polar orthorhombic (Pca21) HfO2 with Ho on 12.5% of the cation sites and compensating vacancies on 3.12% of the O sites (stress-free, one quasi-random Hf28Ho4O62 cell) was studied in HSE06 (remark: not checked against measurements), where its lattice constant a equals 5.260 Å, its b-axis length equals 5.073 Å and its lattice parameter c equals 5.124 Å.

Vacancy-mediated Na diffusion in Al₃Ni₂ (P-3m1, trigonal) (on the Al sublattice, in a pair with one Al vacancy) was studied in r2SCAN, where its Q_B(Na, TS) from Bader charge analysis equals 0.73 e, its local magnetic moment on Na in the transition state equals 0 μ_B, its transition-state relaxation volume equals 5.0 Å3, its shortest Na-Ni interatomic distance at the saddle point equals 2.51 Å and its shortest Na-Al interatomic distance at the saddle point equals 2.76 Å.

An O atom (bonded to 1 In and 2 Ga at 1.85 to 2.09 Å) in a-InGaO (In:Ga = 2:1) (melt-quench model no. 3, without defects) was studied in r2SCAN (remark: such values missed their lab check; a learned potential made the glass), where its electric quadrupole coupling constant C_Q of the O-17 nucleus equals 6.05 MHz and its quadrupolar asymmetry parameter η_Q equals 0.22.

a (Ga2Al)≡N• dangling bond near the SiO₂/polar Al₀.₂₅Ga₀.₇₅N interfaces (0.8 Å into the Al0.25Ga0.75N from interface 2, the N face, (000-1), of Al0.25Ga0.75N against SiO2, total charge 0, reaction: N-H + H′2 → N-H′ + HH′) was studied in RPBE (remark: one path at one site in one model; not checked against measurements), where its E_IS − [E(neutral passivated site) + E(H₂, gas)] equals 0.11 eV, its transition-state energy E_TS referenced to the isolated neutral passivated dangling bond and H₂(g) equals 2.44 eV and its final-state energy relative to the isolated neutral passivated site and gas-phase H₂ equals 0.11 eV.

Within HSE06, Zn on Si's site next to interstitial C in diamond cubic Si (Fd-3m) (net spin 1 μB at charge +1 and 0 μB at charge 0) (remark: it has rearranged away from the named sites; the same atoms are lower as another defect; such energies were too low in their lab check) is found to have a vertical optical emission energy, conduction band to defect, charge +1 before capture of 0.51 eV, a vertical electron photoionization energy of the defect in charge state 0 of 1.05 eV, a vertical optical emission energy, defect to valence band, charge 0 before capture of 0.09 eV and a vertical absorption energy for exciting a valence band electron to the defect at charge +1 of 0.63 eV.

The reaction Br* + H* → HBr(g) (recombinative desorption) at an adatom and the nearest rest atom (Ge-Br and Ge-H) on otherwise clean Ge(111)-2x2 adatom structure (in-plane supercell area 1.66 nm²) was studied in rev-vdW-DF2//r2SCAN+rVV10 (remark: not checked against measurements), where its reaction energy ΔE_r to the isolated products equals 1.32 eV.

A Sc dopant on a La site in hexagonal lanthanum oxide (overall spin moment 1 μB when the defect charge is +1, 0 μB when it is 0) was studied in r2SCAN + one-dimensional multiphonon theory with HSE06 coupling (remark: one charge would lose its carrier to a band; the host also self-traps holes; from an extrapolated curve; such values missed their lab check badly, and real capture can be far faster), where its σ_p(T = 300 K) for direct multiphonon capture of a hole at a defect of charge 0 equals 6.9e-18 cm².

Within RPBE on rescaled r2SCAN geometries, interstitial I in NiSi (Pnma) (another low site, I takes a site of Si and pushes that atom out, I next to 5 Ni and 4 Si, one Si atom moved from its own site to a site of Ni, host Ni displaced off the lattice sites, 0.26 Å from the nearest ideal Si site) (remark: not checked against measurements; the lowest interstitial has a host atom off its site, which may take a high barrier to reach; the small cell strains the interstitial, raising its energy) is found to have a relative energy above the r2SCAN lowest-energy site, where I has 5 Ni and 3 Si nearest neighbors, one Si_Ni antisite and host Ni off its lattice sites, no ZPE of 0.05 eV.